Calculated properties

pristine (-111) facet of m-HfO2, F atom (bonded to S; one of 5 alike) of intact adsorbed SF6, surface coverage 0.76 nm⁻²
functional: r2SCAN+rVV10
bond length F-S: 1.56 Å
height above the adsorbate-free surface's top heavy atom: 3.5 Å